HSE06 on r²SCAN geometries predicts that an O atom (bonded to 4 In at 2.12 to 2.22 Å) in amorphous indium-zinc oxide (2:1 In:Zn) (defect-free, quenched sample 1) (remark: such values missed their lab check; a learned potential made the glass) has a ¹⁷O QCC (C_Q) of -2.59 MHz.
transition-state theory on r²SCAN+rVV10 predicts that the reaction O-[C4H13NSi]* + HfCl4 → O-HfCl3* + [C4H13NSi]Cl at a full inhibitor layer of bis(dimethylamino)dimethylsilane (bound by SiMe2(NMe2)2 + 2 H* → SiC4H13N* + C2H7N; 2.0 per nm²), less one molecule per cell, on W native oxide, modeled as a-WO3 with 4.1 OH/nm² (1.46 nm² cell, gas at 10 Pa) (remark: not checked against measurements; an upper limit; one patch of a glass that a learned potential made; the product isn't quite the equation's; with estimated vibrations) has a log10 of the pre-exponential factor for the reaction from the adsorbed state in s⁻¹ at 250 °C of 13.1 and a base-10 logarithm of the unimolecular rate constant from the adsorbed state in s⁻¹ at 250 °C of -18.2.
LC-ωPBE-D3(BJ)/SMD//B3LYP-D4 with no outer waters and a literature proton hydration energy gives the aqueous half-reaction [Fe(OH)4]⁻ + e⁻ ⇌ [Fe(OH)4]²⁻ (remark: the same calculation in ωB97M-V/SMD missed its lab check; the method's mean absolute error on like measurements is 0.44 V) a standard reduction potential vs. SHE of -0.93 V.
transition-state theory on rev-vdW-DF2//r²SCAN+rVV10 gives the reaction C6H6N* + H2O → aniline + OH* at a full inhibitor layer of aniline (bound by aniline → C6H6N* + ½ H2; 2.0 per nm²) on clean W(110) (1.48 nm² cell, gas at 10 Pa) (remark: r2SCAN+rVV10 missed its lab check on layers' densities and losses; a higher saddle may lie on the way; includes a rearrangement of the surface; the saddle covers only part of the step; the top comes before the co-reactant splits) an E_a(from adsorbed state, 250 °C) in the Arrhenius rate law of 0.63 eV and a base-10 logarithm of the unimolecular rate constant from the adsorbed state in s⁻¹ at 250 °C of 9.3.
rev-vdW-DF2 gives Au_4/hydroxylated α-Al2O3(0001) with 15.3 μ-OH per nm² (lowest form found, unreacted with the surface) (remark: the same calculation in r2SCAN+rVV10 missed its lab check) an E_b = [n E_adatom/slab − E_cluster/slab − (n − 1) E_slab]/n of 1.29 eV, a formation energy per atom relative to the bulk metal of 1.26 eV, an E_bind per atom, free-atom reference (positive = stable) of 2.11 eV and a fragmentation energy, N → 2 + 2 atoms, both fragments adsorbed of 0.74 eV.
PBE0-D3(BJ)/SMD//B3LYP-D4 predicts that the aqueous cleavage of the Si-P bond of SiH2(OH)-PH2 (a cluster model of phosphorus-doped silicon) by HF2⁻ (3 further explicit waters, etchant at 1 mol/L, associative path) (remark: this method missed its lab check; rough, as its top isn't a saddle) has a largest free energy barrier at 25 °C measured from the reactants or any preceding minimum of 47.5 kJ/mol and a base-10 logarithm of the per-bond Eyring rate in s⁻¹ at 25 °C and an etchant concentration of 1 mol L⁻¹ of 4.5.
RPBE//r²SCAN+rVV10 gives the etch step O2(g) → O (on 1 Ir) + O (on 3 Ir) (O2 breaking its O-O bond) on clean Ir(111) (1.02 nm² cell) (remark: not checked against measurements) an E_a from the adsorbed state of 0.19 eV and a ΔE_TS (relative to the separated reactants) of -0.51 eV.
HSE06 ΔSCF predicts that a Si atom (bonded to 3 Si at 2.31 to 2.33 Å; 0.0 Å from the defect's centre; 0.6 Å into the Si from the Si/SiO2 interface at the channel's lower face) at a Si dangling bond (backed by three Si, a centre of the Pb family) (charge -1; 0.6 Å into the Si from the Si/SiO2 interface at the channel's lower face) in a stack of film of HfO2 on SiO2-covered Si(110) (remark: atoms' shifts narrowly missed their lab check; one small model of the interface; the frozen core made Si's shifts 12% too large in test molecules) has a ΔBE (Si 2p, same atom, with defect minus without) of -1.51 eV.
r²SCAN predicts that an O atom (bonded to 3 Ga; 2.34 Å from the defect) at interstitial H (charge -1; as a hydroxyl; nearest metals Zn at 2.5 Å, Ga at 2.5 Å, In at 2.7 Å, Ga at 2.8 Å and Ga at 2.8 Å) in amorphous oxide with a metal composition of In:Ga:Zn = 2:2:1 (remark: such values missed their lab check; a learned potential made the glass; metals trap two of the electrons, and in HSE06 such forms are almost never as stable as charge +1) has a ¹⁷O QCC (C_Q) of 5.81 MHz and a quadrupolar asymmetry parameter η_Q of 0.40.
transition-state theory on optB88-vdW//r²SCAN+rVV10 gives the reaction [C5H4N]* + Ru(PhEt)(Et-chd) → [C5H4N]Ru(PhEt)* + Et-chd (Ru(PhEt)(Et-chd) = (1-ethyl-1,4-cyclohexadiene)(ethylbenzene)ruthenium) at a full inhibitor layer of pyridine (bound by pyridine → C5H4N* + ½ H2; 4.5 per nm²) on bare TiN(100) slab (1.78 nm² cell, gas at 10 Pa) (remark: not checked against measurements; from a constrained structure, not a true saddle; its electronic state is in doubt; with estimated vibrations) an E_a(from adsorbed state, 250 °C) in the Arrhenius rate law of 6.09 eV and a base-10 logarithm of the unimolecular rate constant from the adsorbed state in s⁻¹ at 250 °C of -44.8.
PBE0-D3(BJ)//ωB97X-D3(BJ) gives the gas-phase EI fragmentation TiF4(CO) + e⁻ → [TiF3(CO)]⁺ + F + 2e⁻ (remark: not checked against measurements) a minimum energy thermochemically required for the reaction at 0 K of 13.57 eV.
r²SCAN+rVV10 predicts that a C atom (bonded to 3 H and C) of gaseous (1,5-cyclooctadiene)(ethylcyclopentadienyl)iridium (Ir(EtCp)(cod)) (isolated molecule) has a d_C-H of 1.09 Å and a length of the C–C bond of 1.52 Å.
transition-state theory on HSE06-D3(BJ)//r²SCAN+rVV10 with a ωB97M-V cluster correction gives the reaction GeCl2(g) + Cl* → GeCl3* (insertion in a surface bond) at a surface Si atom on Cl-covered Si(001)-2×1 (2.36 nm² cell) (remark: not checked against measurements) a base-10 logarithm of the forward reaction rate constant (s⁻¹) from the adsorbed complex at 800 °C of 6.5 and a base-10 logarithm of the forward reaction rate constant (s⁻¹) from the adsorbed complex at 1000 °C of 7.3.
HSE06 on r²SCAN geometries predicts that a Zn atom (bonded to 4 O; 2.12 Å from the defect) at an O vacancy (charge +2; the missing O was bonded to 2 In, 1 Ga and 1 Zn; nearest metals Ga at 1.7 Å, Zn at 2.1 Å, In at 2.4 Å, In at 2.5 Å and In at 3.5 Å) in amorphous In-Ga-Zn oxide (In:Ga:Zn = 2:3:1) (remark: such values missed their lab check; a learned potential made the glass; includes a lasting rearrangement of the glass) has a ⁶⁷Zn NMR quadrupolar coupling parameter C_Q of 22.5 MHz.
r²SCAN+rVV10 gives Br-covered RuAl(110) at a coverage of 1.0 Br atoms/nm², starting from the clean surface (1.00 nm² cell) (remark: from a provisional projection; r2SCAN+rVV10's magnetism here may be an artefact) a mean Br-Ru ICOHP for added bromine bonded to 2 Ru of -1.88 eV and an average Br–Ru ICOBI of added Br atoms coordinated to 2 Ru of 0.32.
r²SCAN+rVV10 gives amorphous BN with sp² bonding (over 5 cells of 132 atoms) (remark: the glass is a bond-switching model) a theoretical median band gap E_g at Γ (band tails included) of 2.46 eV.